DFT-PBE predicts that Sc4GeAlC2 in P-6m2, #187 (+3% [0001] uniaxial strain, lateral dimensions fixed) has a mean distance to the nearest neighbour of 2.496 Å, a shortest distance from Sc to its first shell of neighbours of 2.280 Å and a longest distance from Sc to its first shell of neighbours of 2.281 Å.